1. GaN(10-10), with one F on each top Ga and one H on each top N, surface Ga atom (bonded to 4 N; 2.5 Å below the surface's top heavy atom; one of 6 alike): r2SCAN on r2SCAN+rVV10 geometries Bader charge on Ga in the ground state 1.64 e, net Bader charge of the core-ionized gallium atom, core-hole charge included 1.97 e
2. InGaZnO4 [P2/m], F in an interstitial position, Ga and Zn ordered in rows, charge -1: DFT-r2SCAN Bader partial charge q on one gallium atom lying 2.0 Å from the defect center 1.98 e, mean Bader charge per atom for 2 Zn atoms lying 2.0 Å from the defect center 1.38 e, mean Bader charge per atom for 6 O atoms lying 2.4 Å from the defect center -1.28 e, mean Bader charge per atom for 3 In atoms lying 3.0 Å from the defect center 1.94 e, mean Bader charge per atom for 2 O atoms lying 3.4 Å from the defect center -1.31 e, Bader partial charge q on one oxygen atom lying 3.6 Å from the defect center -1.31 e